{"compound": "orthorhombic TaW3", "space_group": "Cmmm", "method": "PET-OMAD-S (machine-learned potential)", "bulk modulus [GPa]": 262}
{"compound": "zinc-blende tin carbide", "method": "DFT-PBE", "bulk modulus [GPa]": 122}
{"compound": "trigonal HfTiTe4", "space_group": "P-3m1", "method": "DFT-PBE", "density of states within about 0.2 eV of the Fermi level [states/eV per atom]": 0.382}
{"compound": "monoclinic Ge2SSe", "space_group": "P2_1/c", "method": "optB88-vdW", "volume [Å³/atom]": 24.1}
{"compound": "Cd2Sb2O7", "space_group": "Fd-3m", "method": "SevenNet-l3i5 (machine-learned potential)", "volume [Å³/atom]": 12.9}
{"compound": "tetragonal MgCdCu2O4", "space_group": "P4mm", "method": "r²SCAN+rVV10", "volume [Å³/atom]": 12.7}
{"compound": "MnMgOS", "space_group": "Cm", "method": "MACE-MPA-0 (machine-learned potential)", "elastic Debye temperature [K]": 336.7}
{"compound": "monoclinic Sn3GeO4", "space_group": "Cm", "system": "P = 6 GPa", "method": "GLLB-SC", "calculated band gap [eV]": 1.98}